Simulation summary

According to r²SCAN, the B-H pair (interstitial B and interstitial H) in Mo (Im-3m) (108-site supercell, 2.51 Å apart, sharing 2 host neighbours, B beside 6 Mo, H beside 4 Mo) has an excess relaxation volume of the pair over the two separated defects combined of -0.1 Å³, a largest displacement among the host lattice atoms of 0.41 Å, a B Bader charge of -0.98 e, a d_min(B-Mo) of 1.99 Å, a H Bader charge of -0.51 e and a d_min(H-Mo) of 1.83 Å. At the r²SCAN level, C at an interstitial site near the interface between (1-100)-oriented 4H-SiC and its SiO2 overlayer (1.0 Å into the amorphous SiO2 from interface 2, bonded to 1 C + 3 Si at charge +2, bonded to 1 C + 2 Si at charge -2, Fermi level at the VBM of 4H-SiC, against graphite) (remark: one site in one model; includes a wider rearrangement of the stack; the defect moves or rebonds away from this site; not converged with the cell's size; not checked against measurements) shows a formation energy for a defect charge of 0 of 1.09 eV. According to HSE06 on r²SCAN geometries, an O atom (bonded to 1 In and 2 Ga; 3.37 Å from the defect) at an O vacancy holding one H (charge +1; as H on metal; the missing O was bonded to 1 In and 2 Ga; nearest metals Ga at 1.9 Å, In at 2.2 Å, Ga at 2.3 Å, Ga at 3.1 Å and Ga at 3.7 Å) in amorphous In-Ga oxide (In:Ga = 1:2) (remark: such values missed their lab check; a learned potential made the glass) has a C_Q(¹⁷O) of 5.75 MHz. At the HSE06 level, hafnium on the aluminum site near the interface of a-HfO2 on a-Al2O3 (z = 1.1 Å into a-Al2O3 (z = 0 at interface 1), bonding neighbors: 5 O) (remark: one site in one model) shows an integrated spin density in charge state +1 of 0.00 μB, a shortest interatomic distance from the Hf atom to a bonded neighbour, O, charge state +1 of 2.014 Å and an IAO partial charge on Hf (charge state +1) of 1.63 e. According to DD-PBE0 on HSE06 geometries, W at an interstitial site in GaN (charge +2, spin 1, about Cs symmetry, nucleus: Ga with 4 N at 1.91 to 2.00 Å, 2.86 Å from the atom with the most spin) (remark: the sign means little, as η is near 1) has an e²qQ/h for ⁶⁹Ga of -23.3 MHz. At the r²SCAN level, interstitial Ag (Ag_{i}) diffusion in rutile SnO2 (path: the lowest for long-range travel along one line, charge +2) (remark: the supercell may bias an open shell's anisotropy; not checked against measurements) shows a strain derivative of the migration barrier for biaxial strain in the (001) plane (tensile positive) of -3 meV/% and a dE_m/dε (uniaxial stress ∥ [100], tensile ε > 0) of -1 meV/%. According to DD-r²SCAN, Ru at an interstitial site in 4H-SiC (spin state with total moment 1 μB for defect charge +1 and 0 μB for defect charge 0, metastable form of the defect at charge 0) (remark: one charge is never the lowest (negative U)) has a mass-weighted lattice relaxation ΔQ between the +1 and 0 charge states of 3.58 amu^½ Å and a maximum ionic displacement between the +1 and 0 charge states of 0.31 Å. At the RPBE level, N at a vacancy of Au near Au on Al's site in AuAl (P21/m) (replacing one 2e Al atom whose nearest neighbor is Au at 2.59 Å, cell with β = 92°) (remark: not checked against measurements; may depend on the cell's size; probably only metastable against splitting into two defects) shows a formation energy relative to that of interstitial N next to a vacancy of Al, vacancy on the 2e Al site whose nearest neighbor is Au at 2.59 Å, in a hole beside the vacant site of -0.18 eV. At the r²SCAN level, S bound to the Ta vacancy in TaSi2 (P6222) (S coordinated by 5 Si and 1 Ta, vacancy formation energy included, S referenced to S2 gas and removed Ta to elemental Ta) (remark: not checked against measurements) shows an energy of solution ΔE_sol (ZPE not included) of 4.17 eV and a ZPE-corrected solution energy of 4.20 eV. At the r²SCAN level, an O atom (bonded to 2 Ga and 1 Zn at 1.84 to 1.95 Å) in amorphous GaZnO_x (Ga/Zn = 1/1) (defect-free, melt-quenched sample 5) (remark: such values missed their lab check; a learned potential made the glass) shows a C_Q(¹⁷O) of 6.51 MHz and an asymmetry ηQ of the quadrupole coupling tensor of 0.24. According to HSE06 ΔSCF on r²SCAN+rVV10 geometries, a C atom (bonded to 2 H, O and C; one of 4 alike) of intact adsorbed Si(OEt)4 on pristine p(2×2)-reconstructed Ge(100) with buckled dimers (at a coverage of 0.78/nm²) (remark: not checked against measurements) has a shift in C 1s binding energy relative to C bonded to 2 H, O and C in gas-phase Si(OEt)4 (TEOS) of -0.25 eV. At the PBEsol level, the band of the symmetric stretch of H bonded to two B (the higher in wavenumber of 2 such; one mode per cell) at the reacting site after the step Si-H* + B2H6 → Si-B2H5* + H2 on H-passivated Si(100)-2×1 surface made up of H–Si–Si–H dimers (computational cell 1.2 nm² in area) (remark: not checked against measurements; the product may have lower forms; rough, from few k-points) shows an infrared intensity per cell, sum of the two in-plane polarizations of 12 km/mol.